First-principles data

Compound & Space group & System & Theory & Remark & Result \\
\hline
reaction CH2CCHCC* → CH2CCH* + C2* on Al/Cu-terminated η2-CuAl(001) (axes b < c < a) & - & - & harmonic transition-state theory on r2SCAN+rVV10//rev-vdW-DF2 & the same calculation in rev-vdW-DF2 missed its lab check on barriers; the surface itself rearranges & log10(k1/s⁻¹), forward step, T = 200 °C -4.7; log10(k1/s⁻¹), forward step, T = 300 °C -1.6; log10(k1/s⁻¹), forward step, T = 400 °C 0.5; lg(k_rev/s⁻¹) at 300 °C, site-normalised, unit coverages 2.6 \\
ferroelectric orthorhombic HfO2 & - & Si substituting for Hf complexed with an O-site vacancy, charge +2, at a 3-fold site of O, C1 symmetry, local vibrational mode: the 2nd highest of 2, mainly a stretch of O-Si & PBEsol at r2SCAN's lattice & its lab check passed, but had no case like this; the structure may be metastable in r2SCAN; may lie within the host's longitudinal optical band & harmonic frequency 798 cm-1 \\
hydroxylated rutile SnO2(110) with 4.7 on-top OH and 4.7 bridging OH per square nanometre & - & reaction O-H* + SnEt4 → O-SnEt3* + C2H6 (first ligand exchange), in-plane supercell area 1.29 nm² & RPBE//r2SCAN+rVV10 & not checked against measurements; sensitive to the slab's thickness & reactant adsorption energy (negative if bound) 0.53 eV; E_rxn at the most stable site found (separated products vs. separated reactants) -0.12 eV \\
α-GaN & - & In substituting for Ga complexed with a Ga-site vacancy, net spin moment: 3 μB for charge 0, 2 μB for charge -1 & HSE & the spin is unsure; the carrier changes its orbital on the way; from an extrapolated curve; such barriers missed their lab check, and real ones can be far lower & classical barrier to hole trapping by the defect in charge state -1, from configuration-coordinate curves 0.76 eV \\
HfZrO4 & Pc & F on O's site next to W on Hf's site, polar orthorhombic phase, Hf and Zr in alternate (001) planes, charge 0, spin 3/2, on the O site with 2 Hf and 1 Zr at a mean 2.11 Å, about C1 symmetry, nucleus: Zr with 7 O at 2.04 to 2.29 Å, 3.42 Å from the atom with the most spin & HSE & hardly checked against measurements for such a metal; the isotropic part is numerically unsure by about 3 MHz; the isotropic part lacks core polarization & ⁹¹Zr isotropic hyperfine coupling constant -4.97 MHz \\
CN4Si2 & Aea2, orthorhombic & Ba substituting for Si & HSE & the host's gap may be too narrow & trap level Et − Ev (0/−) 1.15 eV; trap depth Ec − Et (0/−) 4.64 eV; trap level Et − Ev (−/2−) 2.01 eV; trap depth Ec − Et (−/2−) 3.77 eV \\
SiHF2 adsorbed on Si-terminated Mo5Si3(110) & - & - & rev-vdW-DF2 & - & net Bader charge of the adsorbate -0.31 e; work function shift on adsorption at 1 adsorbate per 1.01 nm² 0.41 eV; highest harmonic vibrational frequency of the adsorbate 1591 cm-1 \\
(111) face of bare rhodium & - & ordered monolayer of the carboxylic acid C13H10O2 (R-COOH → RCOO* + ½ H2, R = biphenyl-4-yl), 3.22 molecules/nm², 1 per cell & BEEF-vdW on rev-vdW-DF2 geometries & this kind of calculation missed its lab check; such changes were mostly too negative & coating-induced work function change -1.24 eV \\